Calculated properties

formula; space group; case; experiment; functional; remark; result
(11-20)-oriented PbSn4S3Te2 surface; No. 160; 4.3 Å thick; -; r2SCAN; doubtful: it includes the strain energy of another functional's geometry; surface energy 0.12 J/m2
CuSnO2; P4mm; sheet, 2 layers; -; PBE+D3(BJ); doubtful; cleavage energy 0.45 J/m2
Hf3As2S3; No. 189; neutral V_S, relative to the pure elements, supercell of 24 atoms; -; PET-OMAD-S (machine-learned potential); -; formation energy 2.34 eV
(10-10)-oriented CuAl surface; No. 166; 5.6 Å thick; -; PET-OMat-S (machine-learned potential); -; surface energy 1.11 J/m2
MoSTe; -; neutral Te_S in a sheet, relative to the pure elements, supercell of 36 atoms; -; PBE; -; formation energy 0.62 eV
ordered Si1.5Sn0.5C; No. 1; -; -; PBE; -; density of states within about 0.4 eV of the Fermi level 0.112 states/eV per atom
Sn2ZnNi; No. 164; -; -; PET-OMat-S (machine-learned potential); -; volume 19.7 Å³/atom
CdO; Fm-3m; -; formation enthalpy = -258.2 kJ/mol (monteponite); MACE-MPA-0 (machine-learned potential); -; formation energy -1.16 eV/atom
ordered W0.5Mo0.5Si2; No. 3; Ga_Si (site 4 of 8), substituted fraction x = 1/24; -; r2SCAN; -; "lattice constant a 4.605 Å; lattice constant b 7.976 Å; lattice constant c 6.570 Å; mean distance from the doped site to its 10 nearest neighbours 2.642 Å; change in volume per atom 0.517 %"
Al2GaAs3; No. 156; neutral V_As (next to 1 Al and 3 Ga), relative to the pure elements, supercell of 24 atoms; -; r2SCAN; doubtful: it includes the strain energy of another functional's geometry; formation energy 3.72 eV
face-centered cubic aluminium; -; neutral Al_i, supercell size: 36 atoms; -; AM05; -; density of states within about 0.4 eV of the Fermi level 0.422 states/eV per atom
(110)-oriented cubic zinc telluride surface; -; 4.3 Å thick; -; PBEsol; -; "mean distance to the nearest neighbour 2.552 Å; distance between the film's outermost nuclei 2.612 Å; shortest distance between two atoms 2.552 Å"